Q: What does r2SCAN+rVV10 give for the (10-1) surface of NiGeSb (P2_1/c) (non-spin-polarized)?
A: The surface energy per unit area is 1.1 J m⁻².